Computed values

According to DFT (r2SCAN), wurtzite ZnO with Be on 25% of the cation sites ((0001) film at -2% biaxial strain, one quasi-random Zn36Be12O48 cell, single domain) (remark: not checked against measurements; linear only in small strains) has a C11 of 253 GPa, a C12 of 140 GPa, a C13 of 114 GPa, a C33 of 269 GPa and a C44 of 46 GPa.

According to r²SCAN+rVV10, wurtzite GaN doped with 33.3% In on the cation sites ((0001) thin film under -3% biaxial strain, one quasirandom Ga32In16N48 supercell, monodomain state) (remark: not checked against measurements) has a C11 of 341 GPa, a C12 of 165 GPa, a C13 of 114 GPa, a C33 of 390 GPa and a C44 of 69 GPa.